Simulation summary

fluorinated monoclinic HfO2(001), with 7.6 bridging F per nm², etch step *HfF2 + HCl(g) → *HfF2-Cl + H (on 1 O) (HCl splitting its H-Cl bond), 1.06 nm² cell by HSE06-D3(BJ)//r2SCAN+rVV10 (remark: not checked against measurements; the surface is metastable, as it has a lower form) => reaction energy (from the separated reactants to the product) -1.44 eV
hexagonal wurtzite GaN, stress-free, single domain by r²SCAN => elastic constant C11 362 GPa, elastic constant C12 132 GPa, elastic constant C13 95 GPa, elastic constant C33 399 GPa, elastic constant C44 98 GPa
Al-terminated θ-CuAl2(110) under a thin melt-quenched SiO2 layer deposited with about 4 extra O atoms per nm², layer of 43 atoms per nm², mean of 2 samples, cut with its top layer 1.35 Å above the next (Al) layer, termination variant 1, 163 Å² surface cell by r2SCAN + Boltzmann transport (remark: this method missed its lab check on pure metals; a learned potential made the layer) => diffuseness 1 - p of electron scattering (share of drift momentum lost, 0 if specular) 0.747, added resistivity times thickness per surface of a thick film (averaged over current directions) 9.78 μΩ cm nm, added resistivity times thickness per surface of a thick film (current along [001]) 8.84 μΩ cm nm, added resistivity times thickness per surface of a thick film (current along [1-10]) 10.73 μΩ cm nm
gas-phase dissociative electron attachment e⁻ + CH2=CHCN → C2H3⁻ + CN, parent molecule: acrylonitrile by ωB97M-V//ωB97X-D3(BJ) (remark: not checked against measurements) => thermochemical threshold energy at 0 K 5.21 eV
zinc-blende boron monophosphide (F-43m), O substitutional on P, charge +1, no free-carrier scattering, 1e20 defects/cm³ by PBEsol (partly with r2SCAN force constants) + T-matrix and Boltzmann transport (remark: the same calculation in r2SCAN missed its lab check on dopants that give free carriers) => mean phonon-defect scattering rate from the force-constant change alone (1.5 THz) 0.12 ns⁻¹, mean phonon-defect scattering rate from the force-constant change alone (2 THz) 0.40 ns⁻¹, mean phonon-defect scattering rate from the force-constant change alone (3 THz) 2.4 ns⁻¹, mean phonon-defect scattering rate from the force-constant change alone (4 THz) 11 ns⁻¹, mean phonon-defect scattering rate from the force-constant change alone (6 THz) 100 ns⁻¹, mean phonon-defect scattering rate from the force-constant change alone (8 THz) 79 ns⁻¹
gas-phase reaction Ag(iPr-amd) + H2O → Ag(OH) + HiPr-amd, iPr-amd: N,N'-diisopropylacetamidinato by PBE0-D3(BJ) (remark: not checked against measurements; the saddle lies below the separated products; the reactants first form a complex; the barrier from the reactants' complex may be much higher) => activation enthalpy at 298 K (one step, from separated reactants) -65.7 kJ/mol, activation entropy at 298 K and 1 bar (one step, from separated reactants) -164 J/(mol K)
amorphous InZnO_x (In/Zn = 5/1), In atom (bonded to 5 O; to 6 O without the defect; 2.74 Å from the defect) at an O vacancy holding two H (charge 0; as two H on metals; the missing O was bonded to 4 In and 1 Zn; nearest metals Zn at 1.7 Å, In at 2.4 Å, In at 2.6 Å, In at 2.7 Å and In at 2.7 Å) by r²SCAN (remark: such values missed their lab check, which had only other elements; a learned potential made the glass) => quadrupole coupling C_Q of ¹¹⁵In 242 MHz, field-gradient asymmetry η 0.80
gas-phase reaction Bi(NMe2)3 + NH3 → Bi(NH2)(NMe2)2 + HNMe2 by ωB97M-V//PBE0-D3(BJ) (remark: not checked against measurements) => reaction enthalpy at 298 K 3.6 kJ/mol, Gibbs energy of reaction at 298 K and 1 bar -6 kJ/mol, Gibbs energy of reaction at 500 K and 1 bar -13 kJ/mol, Gibbs energy of reaction at 700 K and 1 bar -21 kJ/mol
dried amorphous SiO2, with strained, exposed Si and 1.4 free OH per nm², C atom (in CH3; bonded to 3 H, and to Si of the surface) of reacted InMe3 (split into C2H6In (on O) and CH3 (on Si)), coverage 0.69 per nm² by r2SCAN ΔSCF on r2SCAN+rVV10 geometries (remark: its lab check passed, but had no case like this; one small patch, and a learned potential made the glass; the surface is metastable, as it has a lower form; other products may be lower) => core-level C 1s binding energy (from the vacuum level of the adsorbate-free surface, calibrated to one measured line) 290.61 eV
NiSi (nickel monosilicide) (Pnma), dissolved Sn, rich limits set by the pure elements or spontaneous vacancies, ignoring other compounds by r²SCAN (remark: this method missed its lab check; this route is in doubt) => equilibrium activation energy of diffusion by Si vacancies, from its most stable site (Ni-rich) 1.85 eV, equilibrium activation energy of diffusion by Si vacancies, from its most stable site (Si-rich) 2.79 eV
bare Cu(111), tricarbonyl(trimethylenemethane)ruthenium adsorbed on a full inhibitor layer of benzotriazole (bound by benzotriazole → C6H4N3* + ½ H2; 4.7 per nm²), less one molecule per cell,, 1.48 nm² cell by transition-state theory on r2SCAN+rVV10 (remark: not checked against measurements; with estimated vibrations) => log10 of the rate constant of molecular desorption in s⁻¹ (150 °C) 12.0
perovskite SrTiO3 with 3 Ba for Sr in 4 formula units, lowest arrangement found, (001) film at +3% biaxial strain, space group Pmm2, pseudocubic axes a ≤ b, single domain at 0 K and fixed strain by LDA (remark: the same calculation in r2SCAN+rVV10 missed its lab check; for one orientation of the dopants; the cell is polar, so this may be a frozen ferroelectric's response; omits the quantum motion that keeps real SrTiO3 non-polar) => lowest principal static permittivity 24.6, middle principal static permittivity 48.5, highest principal static permittivity 64.3
amorphous-phase InGaZnO4, Ga atom (bonded to 5 O; 3.86 Å from the defect) at an O vacancy holding one H (charge +1; as H on metal; the missing O was bonded to 1 In, 1 Ga and 1 Zn; nearest metals In at 1.9 Å, Ga at 2.3 Å, Zn at 2.4 Å, In at 2.8 Å and In at 3.4 Å) by LAK on r2SCAN geometries (remark: such values missed their lab check; a learned potential made the glass) => quadrupole coupling C_Q of ⁷¹Ga -20.9 MHz
an adlayer of SiF on Si-terminated ZrSi2(021) (axes c < a < b), 0.92 nm² cell by rev-vdW-DF2 (remark: not checked against measurements) => mean formation energy per adsorbate (1.1 per nm², against HF(g), SiH4(g) and H2(g)) -1.96 eV, mean formation energy per adsorbate (4.4 per nm², against HF(g), SiH4(g) and H2(g)) -1.53 eV, mean formation energy per adsorbate (6.6 per nm², against HF(g), SiH4(g) and H2(g)) -1.44 eV, mean formation energy per adsorbate (8.7 per nm², against HF(g), SiH4(g) and H2(g)) -1.39 eV, mean formation energy per adsorbate (10.9 per nm², against HF(g), SiH4(g) and H2(g)) -1.32 eV, mean formation energy per adsorbate (14.2 per nm², against HF(g), SiH4(g) and H2(g)) -1.01 eV
HCO adsorbate on the N/Ti-terminated TiN(100) facet by r2SCAN+rVV10//rev-vdW-DF2 (remark: the same calculation in rev-vdW-DF2 missed its lab check) => formation energy (against CH4(g), H2O(g) and H2(g)) 1.97 eV
reaction Ru(cyclo[CH2CHCHCHCHCH])(CO)3* → Ru(CO)3* + cyclo[CH2CHCHCHCHCH]* on Ru/Si-terminated CsCl-type RuSi(110) by optB88-vdW//rev-vdW-DF2 (remark: the same calculation in rev-vdW-DF2 missed its lab check; only an estimate, as no saddle converged) => activation barrier from the adsorbed reactant 0.41 eV
vitreous ZrSiO4, reaction Si-O + H2O → Si-OH + H-O of one molecule with one Si-O bond, at one 1.58 Å bond picked as typical, with the attacked Si bonded to 4 O, and the leaving O to 1 Si and 1 Zr at an angle of 140° to the bond, in the product by r2SCAN+rVV10 (remark: a learned potential made the glass; other bonds change too; the attacked bond doesn't fully break) => distance from the attacked Si to the leaving O 1.86 Å, distance from the attacked Si to the molecule's O 1.72 Å, distance from the molecule's O to the transferred H 2.68 Å, distance from the leaving O to the transferred H 0.97 Å
substitutional B on the Rh site 3.3 Å below the Si-terminated (011) surface of MnP-type RhSi, axes b < a < c, B relaxes off the site by r2SCAN+rVV10 on rescaled rev-vdW-DF2 geometries (remark: the same calculation in rev-vdW-DF2 missed its lab check on pure metals) => substitution energy (B taken from gaseous BH3 minus 3/2 H2, Rh returned to solid Rh) 2.69 eV
the gas-phase dissociative electron attachment e⁻ + Sn(CH2SiMe3)Cl3 → Sn(CH2SiMe3)Cl2⁻ + Cl by B2GP-PLYP-D3(BJ)//ωB97X-D3(BJ) (remark: not checked against measurements) => thermochemical threshold energy at 0 K 0.53 eV
single Li atom on freestanding 1H-MoSe2 monolayer with one Se vacancy in the top Se layer, where it lands from above by r2SCAN+rVV10 (remark: this method missed its lab check) => height above the sheet's mid-plane 2.35 Å
the reaction BCl3* → BCl2* + Cl* on Mo(321) precovered with 23.4 B per nm², 1.11 nm² cell by harmonic transition-state theory on r2SCAN+rVV10//rev-vdW-DF2 (remark: the same calculation in rev-vdW-DF2 missed its lab check on clean surfaces' barriers; the surface itself rearranges; the layer rearranges into a lower form than its reference; an adsorbed state may be short-lived; the layer has a lower arrangement that the search missed; the saddle has no imaginary mode on a rigid slab; counts from the reactant's rearranged layer) => log10 of the forward rate constant in s⁻¹ (200 °C) 12.3, log10 of the forward rate constant in s⁻¹ (300 °C) 12.4, log10 of the forward rate constant in s⁻¹ (400 °C) 12.4
wurtzite aluminium nitride (P63mc), B substitutional on Al, charge +1, spin 1/2, about Cs symmetry, nucleus: N with 1 B at 1.53 Å and 3 Al at 1.95 to 1.99 Å, 3.18 Å from the atom with the most spin by DD-PBE0 on HSE06 geometries => isotropic ¹⁴N hyperfine coupling a 1.51 MHz, axial ¹⁴N hyperfine coupling b (A∥ = a + 2b) 1.16 MHz, quadrupole coupling eQVzz/h of ¹⁴N -1.25 MHz, net spin on the atom (in its Voronoi cell) 0.019 electrons
polar orthorhombic (space group No. 29) HfO2 with Si on 3.12% of cation sites and uncompensated V_O on 1.56% of the O sublattice, stress-free, one quasi-random Hf31SiO63 cell by r²SCAN (remark: not checked against measurements) => lattice constant a 5.250 Å, lattice constant b 5.012 Å, lattice constant c 5.031 Å
WC (tungsten monocarbide) (P-6m2), free-standing 1.28 nm thick (0001) film, 9 atomic layers, both faces W-terminated by r²SCAN (remark: not checked against measurements) => excess energy over the bulk crystal (0 K, surplus atoms referred to W metal) 0.363 eV/atom, excess energy per nominal surface area (0 K, surplus atoms referred to W metal) 3.55 J/m²
3C-carborundum, Zn substitutional on C, charge +1, 3 unpaired electrons by PBEsol (remark: its small supercell probably lowers the symmetry; from a small supercell, whose images affect the defect strongly) => distance from Zn to Si (the 4 nearest Si) 2.20 Å, stretching force constant between Zn and Si (the 4 nearest Si) 10.7 eV/Å²
bare Ir(111), Si atom (in H3NSi3; bonded to H and N, and to 2 Ir of the surface; one of 2 alike) of reacted trisilylamine (split into H3NSi3 (on Ir) and 6 × H (on Ir)), coverage 0.98 per nm² by r2SCAN+rVV10 (remark: other products may be lower) => bond length Si-H 1.48 Å, bond length Si-N 1.81 Å, shortest bond length Si-Ir (to the surface) 2.31 Å, longest bond length Si-Ir (to the surface) 2.35 Å, height above the adsorbate-free surface's top heavy atom 1.9 Å
amorphous TiO2 film surface with an areal OH density of 4.1/nm², reaction O-H* + Ti(NMe2)4 → O-Ti(NMe2)3* + HNMe2 (Ti(NMe2)4 = tetrakis(dimethylamido)titanium) at a full inhibitor layer of bis(dimethylamino)dimethylsilane (bound by SiMe2(NMe2)2 + H* → SiC4H12N* + C2H7N; 2.0 per nm²), less one molecule per cell,, 1.46 nm² cell, gas at 10 Pa by transition-state theory on rev-vdW-DF2//r2SCAN+rVV10 (remark: not checked against measurements; an unconfirmed saddle; one patch of a glass that a learned potential made; with estimated vibrations) => log10 of the net rate per site in s⁻¹, ignoring competing reactions (150 °C) -2.9, log10 of the net rate per site in s⁻¹, ignoring competing reactions (250 °C) -3.7, log10 of the net rate per site in s⁻¹, ignoring competing reactions (350 °C) -4.3
hydroxylated wurtzite ZnO(0001) surface with a bridging OH density of 5.6 nm⁻², reaction O-GaMe2* + H2O → O-GaMe(OH)* + CH4 (co-reactant's ligand exchange; following O-H* + GaMe3 → O-GaMe2* + CH4; the grafted Ga is bonded to one O and one OH of the surface), 1.08 nm² cell by ωB97M-V//r2SCAN+rVV10 (remark: r2SCAN+rVV10 missed its lab check on barriers; the barrier may be largely the molecule's release from another site; the polar slab has an unscreened field) => activation barrier (from the adsorbed state) 1.21 eV, transition-state energy (relative to the separated reactants) 0.07 eV, reverse barrier (from the adsorbed products) 1.58 eV, overall barrier (largest rise from any state to a later one, desorption included) 1.28 eV
amorphous Al2O3 film surface with an areal OH density of 7.2/nm², reaction HBpin → B(pin)* + H* (HBpin = pinacolborane), 1.11 nm² cell by r2SCAN+rVV10 (remark: this method missed its lab check on barriers; one patch of a glass that a learned potential made; the slab has a lower form) => transition-state energy (relative to the separated reactants) -0.43 eV
gas-phase dissociation PHEt → PH + C2H5 by ωB97M-V//ωB97X-D3(BJ) (remark: not checked against measurements) => bond dissociation energy at 0 K 2.80 eV
superlattice of alternating (110) layers of perovskite SrTiO3 and CaZrO3, 1 and 1 cation planes in turn, stress-free, space group Ccc2 by LDA (remark: not checked against measurements) => calculated band gap 3.01 eV
Pca2_1 Hf0.5Zr0.5O2 (010) slab in vacuum (6 cation layers), polar axis c, Hf and Zr in alternate planes, at +3% biaxial strain, bare by HSE06 on r2SCAN+rVV10 geometries (remark: this method missed its lab check; the k-mesh can miss a band edge) => ionisation energy (from the bulk band edge, mean of both faces) 8.69 eV